Computed values

Calculations on trigonal NbWSe2S2 in P3m1, No. 156 with PBE+D3(BJ) yield a unit-cell parameter a of 3.287 angstrom, a unit-cell parameter c of 12.34 angstrom, a density of 7.175 g cm⁻³ and a mean distance to the closest neighbouring atom of 2.478 angstrom.
Calculations on In4P2AsSb in P-42m with DFT-r2SCAN yield a unit-cell parameter a of 6.115 angstrom, a unit-cell parameter c of 6.128 angstrom, a density of 5.203 g cm⁻³ and a mean distance to the closest neighbouring atom of 2.623 angstrom.
Calculations on monoclinic TaNbCN in Cm, No. 8 (+1.2% uniaxial deformation along [100]) with DFT-PBE yield a unit-cell parameter a of 7.836 angstrom, a b lattice parameter of 3.000 angstrom, a unit-cell parameter c of 5.226 angstrom, a density of 11.02 g cm⁻³, a mean distance to the closest neighbouring atom of 2.230 angstrom and a minimum distance from Nb to its nearest neighbors of 2.223 angstrom.
Calculations on monoclinic Mo4SSe7 in Cm, No. 8 (+1.6% uniaxial deformation along [010]) with PBE+D3(BJ) yield a unit-cell parameter a of 25.88 angstrom, a b lattice parameter of 3.314 angstrom, a unit-cell parameter c of 5.627 angstrom, a density of 6.830 g cm⁻³, a mean distance to the closest neighbouring atom of 2.493 angstrom and a minimum distance from S to its nearest neighbors of 2.398 angstrom.